HSE06-D3(BJ)//r2SCAN+rVV10 predicts that the reaction O-H* + O-BCl2* → (O)2BCl* + HCl (later ligand exchange; following O-H* + BCl3 → O-BCl2* + HCl; the grafted B is bonded to one O of the surface) on α-cristobalite SiO2(101) with 4.9 single silanols per nm² (1.63 nm² cell) (remark: r2SCAN+rVV10 missed its lab check on barriers) has an activation barrier of 0.85 eV and a reverse barrier (from the adsorbed products) of 0.71 eV.
optB88-vdW//r2SCAN+rVV10 gives the reaction Ru(chd)(CO)3 → Ru(chd)(CO)2* + CO (Ru(chd)(CO)3 = tricarbonyl(1,3-cyclohexadiene)ruthenium) on H-passivated Si(100)-2×1 with each dimer atom bonded to one H (surface cell area 1.18 nm²) (remark: r2SCAN+rVV10 missed its lab check on barriers) an activation barrier (from the adsorbed state) of 1.41 eV and a transition-state energy (relative to the separated reactants) of 0.76 eV.